First-principles data

Q: What does DFT (r2SCAN) give for CaPdPtSr (Amm2)?
A: The real dielectric function ε1(633 nm) is 1.1 and the ε″(633 nm) is 13.

Task: estimate the DFT (r2SCAN) result for BaCaAu2Sn2 (P-3m1).
Answer: real dielectric function ε1(633 nm) 7.6 and ε″(633 nm) 18

Task: estimate the DFT (r2SCAN) result for Ca₇Pd₃ (P6₃mc).
Answer: real dielectric function ε1(633 nm) -9.2 and ε″(633 nm) 7.8

Task: estimate the DFT (r2SCAN) result for As₂MnSr (P4/nmm).
Answer: real dielectric function ε1(633 nm) 4.3 and ε″(633 nm) 5.2

Task: estimate the DFT (r2SCAN) result for N₄Y₃Zr (Cmmm).
Answer: real dielectric function ε1(633 nm) 1.6 and ε″(633 nm) 0.48

Task: estimate the DFT (r2SCAN) result for MnCuSb2 (Amm2).
Answer: real dielectric function ε1(633 nm) -12 and ε″(633 nm) 21

Q: What does DFT (r2SCAN) give for half-Heusler BiHoPd?
A: The real dielectric function ε1(633 nm) is 17 and the ε″(633 nm) is 16.

Task: estimate the DFT (r2SCAN) result for B₆CrTi₂ (P6/mmm).
Answer: real dielectric function ε1(633 nm) 0.66 and ε″(633 nm) 20

Q: What does DFT (r2SCAN) give for CuScSe₄Zr (Imma)?
A: The real dielectric function ε1(633 nm) is 13 and the ε″(633 nm) is 13.

Q: What does DFT (r2SCAN) give for CaGaAs (Cmcm)?
A: The real dielectric function ε1(633 nm) is 15 and the ε″(633 nm) is 5.4.

Task: estimate the DFT (r2SCAN) result for Ni₂RhZr₅ (I4/mcm).
Answer: real dielectric function ε1(633 nm) -3.1 and ε″(633 nm) 22

Q: What does DFT (r2SCAN) give for PdS₄Sc₆ (Cmcm)?
A: The real dielectric function ε1(633 nm) is -5.2 and the ε″(633 nm) is 10.

Task: estimate the DFT (r2SCAN) result for As₄CaPd₆ (P6̄m2).
Answer: real dielectric function ε1(633 nm) -5.2 and ε″(633 nm) 14

Task: estimate the DFT (r2SCAN) result for Au₃Cs₄ (I4̄3d).
Answer: real dielectric function ε1(633 nm) 1.7 and ε″(633 nm) 0.50

Q: What does DFT (r2SCAN) give for CuGaPtZn (F4̄3m)?
A: The real dielectric function ε1(633 nm) is -10 and the ε″(633 nm) is 2.4.

Q: What does DFT (r2SCAN) give for Co₂IrNi (I4̄m2)?
A: The real dielectric function ε1(633 nm) is -7.0 and the ε″(633 nm) is 29.